Simulation summary

When GeNbTi (P-62m, no. 189) is calculated with optB88-vdW, the density of states N(E) averaged over approximately EF ± 0.2 eV is 0.801 states/eV per atom.
We ran rVV10 on Hf2ZrSe4Te2 (P3m1) (at 2 GPa) and found that its mean atomic volume is 26.3 Å3/atom.
We ran MACE-MPA-0 (machine-learned potential) on CaNbNO2 (P4mm) (remark: without LO-TO splitting) and found that its top zone-centre optical mode is 788 cm^-1.
We ran PET-OMat-S (machine-learned potential) on AgCdCuSSnTe3 (P1, no. 1) and found that its mean atomic volume is 30.2 Å3/atom.
When CaIr2O6 (P-31m, no. 162) is calculated with vdW-DF2, the density of states N(E) averaged over approximately EF ± 0.2 eV is 0.828 states/eV per atom, the spin polarisation of the electronic states near the Fermi level is 61.78 % and the largest local spin magnetic moment μ_spin is 0.554 μ_B.
We ran PBEsol on ordered Zr0.5Ti0.5Cl3 (Fm-3m, no. 225) (remark: not the ground state) and found that its single-crystal elastic constant C44 is 14.61 GPa, its maximum phonon frequency at Γ (simulation cell) is 335.7 cm^-1, its largest local spin magnetic moment μ_spin is 1.009 μ_B, its ν_VRH is 0.241, its polycrystalline longitudinal elastic wave velocity vl is 5.436 km/s and its transverse elastic wave velocity in the polycrystal is 3.176 km/s.
We ran r²SCAN on Br3CdCl3RbY (P1, no. 1) and found that its effective mass of electrons is 0.69 m₀.
We ran LDA on Pb2SiGe2C (P3m1) and found that its transverse elastic wave velocity in the polycrystal is 2.245 km/s and its θD from elastic constants is 265.1 K.
We ran r²SCAN on Hf2RuN (Immm) and found that its density of states N(E) averaged over approximately EF ± 0.2 eV is 0.709 states/eV per atom, its ⟨vF⟩ is 3.165 10⁵ m/s, its Hill shear modulus is 82.28 GPa, its E_Hill is 213.2 GPa, its ν_VRH is 0.295 and its polycrystalline longitudinal elastic wave velocity vl is 4.753 km/s.
When Pb3Sn (R3m, no. 160) is calculated with r²SCAN, the mean atomic volume is 40.3 Å3/atom.
We ran r²SCAN on AgI5Zn2 (P1, no. 1) (at 4.5 GPa) and found that its total (electronic + ionic) dielectric constant is 8.3.
When InN (F-43m) (-2.4% uniaxial strain along [111]) is calculated with HSE06, the theoretical lowest direct band-gap energy E_dir is 0.437 eV. When unstrained InN (zincblende, F-43m) is measured, the band gap is 0.61 eV (direct).
When Sc2InYN4 (Cmmm) is calculated with r²SCAN, the mass density is 5.780 g/cc, the average nearest-neighbor distance ⟨dNN⟩ is 2.311 Å, the cell length a is 6.509 Å, the unit-cell edge length b is 9.366 Å, the cell length c is 3.295 Å and the ⟨d⟩ from the Y site to its 6 NNs is 2.331 Å.
We ran PET-MAD-S 1.6 (machine-learned potential) on KLaSTe (R3m, no. 160) and found that its E_form is -2.01 eV atom⁻¹.
When GeMg4S2Te3 (Cm, no. 8) is calculated with PBEsol, the E_form is -0.85 eV atom⁻¹.
When CuHfIr2 (P4/mmm, no. 123) is calculated with PBEsol, the softest optical mode frequency at q = 0 (negative if unstable) is 116.9 cm^-1.